DFT results

| compound | space group | system | theory | result |
|---|---|---|---|---|
| Fe4Al3 | I4/mmm | - | r2SCAN | maximum on-site magnetic moment 2.69 μ_B; saturation magnetization 0.00 T; absolute DOS spin polarization at EF 0.00 %; E(lowest non-FM order) − E(FM) -14 meV per magnetic atom |
| Mg2HfTiN4 | R-3m | (01-18) surface plane | PBEsol | surface energy γ 1.18 J m-2 |